First-principles data

Crystal	Symmetry	Theory	ΔH$_f$ [eV/atom]
MnCoGe2	P6/mmm	r2SCAN meta-GGA	-0.1
N$_4$TbTiV	#33	r2SCAN meta-GGA	-1.4
CrMn$_2$Pd	#51	r2SCAN meta-GGA	-0.2
F$_7$PdScZn	#14	r2SCAN meta-GGA	-2.9
BCMo	#186	r2SCAN meta-GGA	-0.1
InScSe$_3$	#22	r2SCAN+rVV10	-1.3
Cu$_{22}$Li$_4$Ni	#216	r2SCAN meta-GGA	0.0
Ga$_2$S$_5$Si	#3	r2SCAN+rVV10	-0.8